First-principles data

Within DFT (r2SCAN), BaCdAsF in P4/nmm is found to have an atomic volume of 23.4 Å^3/atom.
Within LDA against the same mixture, NbAl₄ in P4/nmm, no. 129 (compare: mixture) is found to have a LDA decomposition energy (compound minus competing-phase mixture) of 27 meV/atom.
HfFe₂Si₂ in I4/mmm, no. 139 (spin-unpolarized) was studied in DFT (r2SCAN), where its rigidity modulus equals 102 GPa and its Young's modulus of elasticity equals 263 GPa.
Within DFT (r2SCAN), Li₂PdCr₂O₈ in P1̄, no. 2 is found to have an atomic volume of 12.2 Å^3/atom.
NaMn₂CuAs₂ in Amm2, no. 38 was studied in a test of r2SCAN's magnetic order (no splitting calculated), where its HSE06-calculated average altermagnetic (AM) splitting of opposite-spin bands equals 0.000 eV.
Within DFT (r2SCAN), AcOBr in P4/nmm, no. 129 is found to have a ΔHf of -3.31 eV/atom.
KMg₂Cd₂P₃ in R3̄m, no. 166 was studied in hybrid DFT (HSE06), where its theoretical direct band gap equals 1.02 eV.
Cs₃SrBr₅ in C2/c, no. 15 was studied in r2SCAN+rVV10, where its magnetic moment per atom equals 0.00 μB per atom.
Within hybrid DFT (HSE06), FeVO2(OH)2 in Fdd2 is found to have a ΔHf of -1.79 eV/atom.
Within DFT (PBE), Li4Tl2BiSb in P4/mmm is found to have a magnetic moment per atom of 0.00 μB per atom.
CsLiMn₂As₂ in P4/nmm, no. 129 (element: Mn) was studied in r2SCAN+U+V (U and V by linear response), where its largest magnetic moment on any atom calculated with r2SCAN+U+V equals 4.43 μ_B.
K₂ZnBi₂ in Ibam, no. 72 was studied in r2SCAN+rVV10, where its theoretical Eg equals 0.15 eV.
Within r2SCAN+U, Cs₂CoF₆ in Fm3̄m, no. 225 is found to have a density of 4.13 g cm⁻³.
Within hybrid DFT (HSE06), Cs₂CuTaS₄ in Fddd, no. 70 is found to have an atomic volume of 32.1 Å^3/atom.
Within rev-vdW-DF2, SO₂Cl₂ in Fdd2, no. 43 is found to have an atomic volume of 21.6 Å^3/atom.
CrSi2O6 in P42/mnm was studied in r2SCAN+U, where its ΔHf equals -2.63 eV/atom.